Calculated properties

crystal  symmetry  system  functional  result
PdCu$_3$Be$_4$ (1 1 4)  #139  -  DFT-r2SCAN  work function φ 5.06 eV
Na$_2$SnSbI  #160  -  HSE06+D3  net spin moment 0.00 μB per atom
In$_2$GaAl$_2$O$_6$N  #186  -  DFT-r2SCAN  formation energy from the elements -2.21 eV atom⁻¹
(ClF$_2$)(AsF$_6$)  #15  -  DFT-HSE06  calculated band gap 5.71 eV
Bi$_3$(TeO$_6$)(BO$_3$)  #173  -  Boltzmann equation in the hybrid HSE06  HSE06 BTE fraction of phonon thermal conductivity arising from intermode tunneling at 300 K 17.56 %; κ$_L$,max/κ$_L$,min (HSE06, 300 K) 1.1; phonon thermal conductivity κ$_{ph}$ at 300 K in the direction of poorest heat conduction, calculated with HSE06 1.93 W/mK; HSE06 average phonon linewidth-to-frequency ratio at 300 K 2.5 %; average κ$_L$ at 300 K (HSE06, BTE) 2.02 W/mK
Rh13Ag3In14  P-3m1  gap: HSE06, wavelength: 193, period: 100, width: 30, height: 150  Meep, on r2SCAN  wire-grid polarizer extinction ratio at 193 nm 28.5 dB; wire-grid polarizer transmittance at 193 nm 28 %
orthorhombic Y$_2$TiO$_5$  #62  -  DFT-HSE06  calculated direct band gap 5.33 eV; calculated electronic band gap E$_g$ with SOC included 5.20 eV
Ga$_2$Al$_5$  #166  -  DFT-r2SCAN  formation energy from the elements 0.05 eV atom⁻¹
CaNiC (0 0 1)  #131  -  DFT-r2SCAN  γ$_{surf}$ 1.37 J/m2
Mg$_4$HgCd$_2$ZnSb$_{16}$  #1  -  r2SCAN+rVV10  net spin moment 0.00 μB per atom
NaAlSi7P2  R3m  -  DFT-HSE06  calculated band gap 0.00 eV
SrCa$_3$Mg$_4$Si$_4$  #187  -  DFT-r2SCAN  net spin moment 0.00 μB per atom
Pt2SeS  P-4m2  -  DFT-r2SCAN  crystallographic density D$_x$ 10.30 g cm⁻³; energy above the lowest-energy combination of other phases 28 meV per atom
CaBi$_2$O$_4$  #12  -  r2SCAN+rVV10  G 32 GPa; Young's modulus of elasticity 81 GPa
Zr$_2$Ni$_2$InBi  #122  temperature: 300  Boltzmann equation in r2SCAN+rVV10  average lattice thermal conductivity at 300 K from the Boltzmann transport equation with r2SCAN 10.47 W/mK; r2SCAN BTE phonon thermal conductivity κ$_{ph}$ in the direction of poorest heat conduction at 300 K 9.02 W/mK; ratio of maximum to minimum directional lattice thermal conductivity at 300 K from the Boltzmann transport equation with the r2SCAN functional 1.24; ⟨Γ/ω⟩ (phonon BTE, r2SCAN, 300 K) 0.60 %; r2SCAN BTE coherent share of κ$_{lat}$ at 300 K 2.00 %
Sr$_2$TiTaO$_6$  #225  -  DFT-r2SCAN  formation energy from the elements -3.34 eV atom⁻¹